Formula  Case  Method  Remark  Result
reaction GeF2Cl2(g) → GeF2Cl(g) + Cl(g)  -  ωB97M-V//ωB97X-D3(BJ)  not checked against measurements  BDE at 0 K 3.90 eV
Cd-substituted Pbca HfO2 (antipolar orthorhombic), Cd/(all cations) = 6.25%, compensating O vacancy site fraction = 3.12%  relaxed lattice parameters and positions (zero stress), one Hf30Cd2O62 SQS, no configurational averaging  LDA  not checked against measurements  ΔE relative to the polar Pca2_1 phase -21.0 meV per formula unit